DFT results

* AlIn₂Sc₂N₅ [R3m], neutral Al antisite on the Sc site (Al(Sc)) (site 2 of 2), 40-atom cell: PBEsol mean outward shift of the defect site's first shell of neighbours -0.075 Å, largest shift of a host atom 0.076 Å
* MoWS₂Se₂ [P6̄m2], neutral W vacancy (V(W)), 24-atom cell: PBE+D3(BJ) mean outward shift of the defect site's first shell of neighbours 0.023 Å, largest shift of a host atom 0.081 Å
* ZrTiO4 [Pnc2], neutral Zr vacancy, 24-atom cell: PBE mean outward shift of the defect site's first shell of neighbours 0.178 Å, largest shift of a host atom 0.365 Å
* Cd₅Se₂Te₃ [Cm], neutral Cd antisite on the Te site (Cd(Te)) (site 3 of 3), 30-atom cell: PBEsol mean outward shift of the defect site's first shell of neighbours -0.115 Å, largest shift of a host atom 0.982 Å
* Ga₂InAs₂Sb [Cm], neutral In vacancy (V(In)), under -1% of biaxial strain in the (001) plane (on the ordered crystal's own axes), 30-atom cell: PBEsol mean outward shift of the defect site's first shell of neighbours -0.402 Å, largest shift of a host atom 0.574 Å
* Nb₂OC [Imm2], neutral Nb vacancy (V(Nb)) (next to 4 C and 2 O), 36-atom cell: PBEsol mean outward shift of the defect site's first shell of neighbours 0.112 Å, largest shift of a host atom 0.127 Å
* AlGa₄As₅ [Cm], neutral As vacancy (V(As)) (site 5 of 5), 30-atom cell: PBE mean outward shift of the defect site's first shell of neighbours -0.227 Å, largest shift of a host atom 0.508 Å
* TaP₂ [I4/mmm], neutral P vacancy (V(P)), 27-atom cell: PBE mean outward shift of the defect site's first shell of neighbours -0.001 Å, largest shift of a host atom 0.368 Å
* ZnMg₄O₅ [R3̄m], neutral Zn vacancy (V(Zn)), 40-atom cell: r2SCAN mean outward shift of the defect site's first shell of neighbours 0.076 Å, largest shift of a host atom 0.100 Å
* SnZn₄SiO₈ [I4̄], neutral Zn vacancy (V(Zn)), 28-atom cell: PBEsol mean outward shift of the defect site's first shell of neighbours 0.095 Å, largest shift of a host atom 0.223 Å
* CdZn₃As₈ [C222], neutral Zn vacancy (V(Zn)) (site 2 of 2), 24-atom cell: r2SCAN mean outward shift of the defect site's first shell of neighbours 0.073 Å, largest shift of a host atom 0.125 Å
* hexagonal InN, neutral N vacancy (V(N)), 36-atom cell: PBE mean outward shift of the defect site's first shell of neighbours -0.036 Å, largest shift of a host atom 0.042 Å
* TiZrN [Cmmm], neutral Zr vacancy (V(Zr)), 24-atom cell: PBEsol mean outward shift of the defect site's first shell of neighbours 0.033 Å, largest shift of a host atom 0.074 Å
* VNbTaN₃ [P3m1], neutral Ta antisite on the vanadium site (Ta(V)), 24-atom cell: PBE mean outward shift of the defect site's first shell of neighbours 0.031 Å, largest shift of a host atom 0.037 Å
* Ge₆SeTe₅ [Cm], neutral Ge vacancy (V(Ge)) (site 2 of 6), 36-atom cell: r2SCAN mean outward shift of the defect site's first shell of neighbours 0.014 Å, largest shift of a host atom 0.193 Å
* Hf₂CSn MAX phase, neutral Sn antisite on the Hf site (Sn(Hf)), 32-atom cell: r2SCAN mean outward shift of the defect site's first shell of neighbours 0.081 Å, largest shift of a host atom 0.090 Å
* Zn₅C₂Te [P31m], neutral Te antisite on the C site (Te(C)), under -2% of biaxial strain in the (0001) plane (on the ordered crystal's own axes), 24-atom cell: PBE mean outward shift of the defect site's first shell of neighbours 0.440 Å, largest shift of a host atom 1.111 Å
* ZnMg₂O₃ [P2₁/m], neutral O vacancy (V(O)) (next to 3 Mg and 3 Zn), 24-atom cell: PBEsol mean outward shift of the defect site's first shell of neighbours -0.049 Å, largest shift of a host atom 0.330 Å
* CrTaS4 [P-6m2], neutral Cr vacancy, 24-atom cell: rev-vdW-DF2 (remark: doubtful: the cell, or its vacuum, may be too small for this result) mean outward shift of the defect site's first shell of neighbours 0.133 Å, largest shift of a host atom 0.608 Å
* chalcopyrite CuGaSe2 [I-42d], neutral Ga vacancy, 32-atom cell: PBEsol mean outward shift of the defect site's first shell of neighbours -0.169 Å, largest shift of a host atom 0.172 Å
* GaInAs₂ [P1], neutral In antisite on the Ga site (In(Ga)) (site 1 of 3), 24-atom cell: r2SCAN mean outward shift of the defect site's first shell of neighbours 0.114 Å, largest shift of a host atom 0.130 Å
* ScInN2 [Amm2], neutral In vacancy (site 2 of 3), 24-atom cell: PBE mean outward shift of the defect site's first shell of neighbours 0.099 Å, largest shift of a host atom 0.181 Å
* CuP2 [P21/c], neutral Cu vacancy, 24-atom cell: PBE mean outward shift of the defect site's first shell of neighbours -0.015 Å, largest shift of a host atom 0.199 Å
* Ti₂LaKO₆ [P4/mmm], neutral La vacancy (V(La)), 40-atom cell: LDA mean outward shift of the defect site's first shell of neighbours 0.105 Å, largest shift of a host atom 0.127 Å